Simulation summary

MgZnSnO4 (space group Imma, No. 74) by SevenNet-l3i5 (machine-learned potential) → volume per atom 11.9 Å³/atom
WS2, neutral point defect S_W in a sheet, 36 atoms per supercell by HSE06 hybrid DFT → valence band maximum below the vacuum level 5.63 eV
ordered In0.5Al1.5O3 (space group R3, No. 146) by DFT (PBEsol) → C13 112.3 GPa, C33 356.3 GPa, C44 104.3 GPa
ZnGa2S4 (space group R-3m, No. 166), two-dimensional structure, 2 ML by r2SCAN+D3(BJ) → electron effective mass m* 0.20 m_0
1T-HfSe2 (space group P-3m1), sheet, 5 layers by DFT (PBE) → valence band maximum below the vacuum level 5.41 eV
ordered In0.5Ga0.5N(11-20) slab (space group P3m1, No. 156), 5.0 Å thick by DFT (PBEsol) → electron affinity 4.72 eV
WFe2Al (space group Fm-3m, No. 225) by EAM (force field) (remark: not the ground state) → volume per atom 13.6 Å³/atom
Ti2HfCN2 (space group Imm2), (010) surface, 8.7 Å film by DFT (PBEsol) → workfunction 3.05 eV
SnSi5 (space group P21/m, No. 11) by DFT (PBEsol) (remark: doubtful: the gap is so narrow that the bands may be crossed or inverted) → theoretical E_gap 0.13 eV
NbWS2Se2 (space group P3m1), Sb substituting for Se (next to 3 Nb), 25% Sb by PBE+D3(BJ) → lattice parameter along the a axis 3.248 Å, unit-cell edge length c 12.73 Å, ⟨d⟩ from the doped site to its 3 NNs 2.997 Å, relative change in volume per atom 1.061 %
HfTi2Si3C6 (space group P31m, No. 157) by PW91 (remark: doubtful: it includes the strain energy of another functional's geometry) → enthalpy of formation -0.16 eV atom⁻¹
PtNiGeSi (space group P21/m) by DFT (PBEsol) → enthalpy of formation -0.55 eV atom⁻¹
ZrNb2 (space group Fd-3m, No. 227), point defect Hf_Zr, 25% Hf-doped by DFT-LDA → density of states within about 0.4 eV of the Fermi energy 1.522 states/eV per atom
AgCuNiSn (space group F-43m, No. 216) by DFT (PBE) → density of states within about 0.2 eV of the Fermi energy 0.387 states/eV per atom, average electron speed at the Fermi level 8.515 10⁵ m/s
Ge2SiN4 (space group I-42d, No. 122), neutral point defect V_N, 28-atom supercell, referenced to the pure elements by MACE-MPA-0 (machine-learned potential) → formation enthalpy 2.51 eV
TiO, (10-11) surface slab, around 7 angstroms thick, outermost oxygen swapped out for nitrogen by DFT-LDA → theoretical E_gap 0.00 eV